Calculated properties

formula, symmetry, case, functional, birefringence at 1064 nm
As₂BBaKO₈, Cc, wavelength: 1064, "crystal optics for second-harmonic generation (r²SCAN's bands, shifted to HSE06's gap)", 0.009